[HSE06+D3(BJ)] Sn₂TaS₃Se₃ (space group P3m1), neutral selenium-on-tin antisite (site 2 of 2), 36-atom simulation cell: density of states within about 0.4 eV of the Fermi energy = 0.189 states/eV per atom
[GGA-PBEsol] BiAuPd₁₄ (space group P4/mmm), neutral vacant palladium site (site 5 of 5), 32-atom simulation cell: density of states within about 0.4 eV of the Fermi energy = 1.345 states/eV per atom
[LDA] aluminum antimonide (space group F4̄3m), tantalum on the aluminum site, 1 out of 27 (remark: doubtful: it includes the strain energy of another functional's geometry): substitution energy E_sub = 3.4 eV
[r²SCAN] AlGa₄InSb₆ (space group P2), phosphorus on the antimony site (next to 1 Al, 2 Ga and 1 In), 1 out of 24: substitution energy E_sub = -0.3 eV
[GGA-PBEsol] Hf₄O₃N₂ (space group C2/m): volume per atom = 12 Å³ per atom
[optB88-vdW] dicalcium aluminate (space group Fmmm): calculated largest Eg near the Fermi energy = 3.679 eV, calculated energy gap between occupied and unoccupied states = 3.679 eV
[BEEF-vdW] ZnPd₂CoSc₄ (space group R3̄m), neutral vacant palladium site, 32-atom simulation cell: density of states within about 0.4 eV of the Fermi energy = 0.731 states/eV per atom
[EV93] TiSc₃N₄ (space group Cmmm), neutral vacant scandium site (site 2 of 2), 32-atom simulation cell: density of states within about 0.4 eV of the Fermi energy = 0.098 states/eV per atom
[GGA-PBEsol] SnPd₆Mn₂ (space group P1̄), molybdenum on the manganese site, 1 out of 8: density of states within about 0.4 eV of the Fermi energy = 0.592 states/eV per atom, spin polarisation of the electronic states near the Fermi level = 0.86 %, total spin magnetic moment of the cell = 3.521 Bohr magnetons, maximum site-projected spin moment = 3.803 Bohr magnetons
[HSE06] MnTl₂SiSe₄ (space group I4̄2m), neutral thallium-on-silicon antisite, 32-atom simulation cell (remark: not the ground state): calculated largest Eg near the Fermi energy = 0.770 eV, calculated energy gap between occupied and unoccupied states = 0.000 eV, total spin magnetic moment of the cell = 19 Bohr magnetons, maximum site-projected spin moment = 4.451 Bohr magnetons
[r²SCAN] MnW₃V₄ (space group P4/mmm): density of states within about 0.4 eV of the Fermi energy = 0.657 states/eV per atom
[LDA] TaCuGe2 (space group P4/nmm), neutral Ge vacancy (next to 4 Cu and 4 Ta), 32-atom cell: density of states within about 0.4 eV of the Fermi energy = 0.292 states/eV per atom
[GGA-PBEsol] CoAuO₂ (space group R3̄m), (112̄0) surface plane, slab thickness = 10.0 Å: net magnetization = 0.2 Bohr magnetons per atom
[r²SCAN+SOC] Fe₂LaSi (space group R3m), (112̄0) surface plane, slab thickness = 5.9 Å: density of states within about 0.2 eV of the Fermi energy = 0.728 states/eV per atom, maximum site-projected spin moment = 2.557 Bohr magnetons, largest orbital moment magnitude on any atom = 0.061 Bohr magnetons
[HSE06] HfAg₂BaSe₄ (space group I222), (001) surface plane, slab thickness = 12.8 Å: surface energy per unit area = 0.2 J/m2
[mBEEF] NbTaZnN₄ (space group Imma): calculated bandgap = 0.4 eV
[SevenNet-0 (machine-learned potential)] BaCuCrTe3 (space group P21/m): G_Hill = 14.00 GPa, isotropic Young's modulus in the Voigt–Reuss–Hill (VRH) scheme = 37.30 GPa, ν_VRH = 0.332, longitudinal sound velocity vl (polycrystalline) = 3.017 km/s, vt (polycrystal) = 1.514 km/s, Debye temperature ΘD from the average sound velocity = 164.9 K
[r²SCAN] lead tetragermanate (space group P6̄c2): harmonic mean of the directional hole effective masses = 3.408 m_e
[GGA-PBEsol] Ba₂SrNBi (space group P4/mmm), neutral vacant strontium site, 30-atom simulation cell: calculated energy gap between occupied and unoccupied states = 0.000 eV
[HSE06] Be₂SrP₂ (space group I4/mmm), (101) surface plane, slab thickness = 10.5 Å: surface energy per unit area = 0.7 J/m2
[r²SCAN] RhLaMgGe₂ (space group I4̄m2), (100) surface plane, slab thickness = 8.3 Å: density of states within about 0.2 eV of the Fermi energy = 0.533 states/eV per atom
[r²SCAN] NiRh₃ (space group Pm3̄m), (111) surface plane, slab thickness = 6.4 Å (remark: doubtful: it includes the strain energy of another functional's geometry): surface energy per unit area = 2.0 J/m2
[r²SCAN+rVV10] Ni₄TaP₂ (space group P4₂/mnm), (001) surface plane, slab thickness = 8.7 Å: density of states within about 0.2 eV of the Fermi energy = 0.689 states/eV per atom
[r²SCAN] KNa4I5 (space group Immm), (100) surface, 4.6 Å film: surface energy per unit area = 0.2 J/m2
[HSE06] Zn₅AuY₂ (space group P2₁/m), neutral yttrium-on-gold antisite, 32-atom simulation cell: density of states within about 0.4 eV of the Fermi energy = 0.456 states/eV per atom
[r²SCAN+D3(BJ)] Hf2STe3 (space group C2/m): a = 17.57 angstrom, unit-cell parameter b = 3.889 angstrom, length of lattice vector c = 13.41 angstrom, density = 7.048 g/cm³, avg. NN distance rNN = 2.697 angstrom, lattice angle β of the conventional cell = 127.4 °
[rVV10] MoWZrS₆ (space group Cm), two-dimensional crystal, 1 layer thick: valence band maximum below the vacuum level = 6.2 eV
[LDA] SnSSe (space group C2/c) (remark: doubtful): harmonic mean of the directional hole effective masses = 1.476 m_e
[PET-OMat-S (machine-learned potential)] Ca3SiO (space group Imma), Ir substituting for Ca (10-fold site), 1 in 18: substitution energy E_sub = 3.6 eV
[r²SCAN+D3(BJ)+SOC] ordered Hg₀.₅Zn₀.₅Se₀.₂₅Te₀.₇₅ (space group P3m1), neutral vacant mercury site (next to 1 Se and 3 Te), pure-element reservoirs, 32-atom supercell (remark: doubtful: it includes the strain energy of another functional's geometry): E_f = 1.3 eV
[BLYP] AlGa₂La₄ (space group R3̄m): density of states within about 0.4 eV of the Fermi energy = 0.985 states/eV per atom
[r²SCAN] chalcopyrite zinc germanium phosphide (space group I4̄2d): a = 5.451 angstrom, length of lattice vector c = 10.72 angstrom [experiment: a = 5.465, c = 10.771 Å (chalcopyrite)]